DFT results

[rev-vdW-DF2] cyclo[CH2CH2CHCHCH] adsorbed on Si/Ti-terminated Ti5Si3(0001) (remark: the program warned about an electronic state): shortest bond from adsorbate C to surface Ti = 2.03 Å, shortest bond from adsorbate H to surface Ti = 1.97 Å, shortest bond from adsorbate C to surface Si = 2.13 Å, longest C-C bond length within the adsorbate = 1.56 Å